{"formula": "Ru(tmm)(CO)3 adsorbed on Ru(10-15) precovered with 8.9 NH per nm²", "case": "1.69 nm² cell, tmm: trimethylenemethane", "xc": "rev-vdW-DF2", "shortest adsorbate-surface Ru-Ru bond length [angstrom]": 2.68, "minimum bond length from adsorbed-species carbon to surface ruthenium [angstrom]": 1.94, "d_max(C-C) within the adsorbate [angstrom]": 1.48, "d_max(Ru-C) within the adsorbate [angstrom]": 2.23, "d_max(C-O) within the adsorbate [angstrom]": 1.20}